The (001) surface of Sr2GeO4 [P21/c] (ending in SrO over O, from the bulk band edges) was studied in HSE06 hybrid DFT, where its conduction band minimum below the vacuum level equals -0.07 eV.
A neutral Sr vacancy in BaSr3Ti4O12 [P4/mmm] (site 2g at 0 0 0.25, Sr-rich) was studied in r2SCAN meta-GGA, where its E_form equals 9.32 eV.
Within r2SCAN with HSE06 band edges, a Nb antisite on the Li site in cubic Li3NbO4 [I-43m] (remark: further charges may be stable) is found to have a number of singly occupied orbitals in the -3 charge state of 1.
Within HSE06 hybrid DFT, a H interstitial in post-aragonite BaCO3 is found to have an ε(+/−) − Ev of 3.52 eV and an Ec − ε(+/−) of 2.96 eV.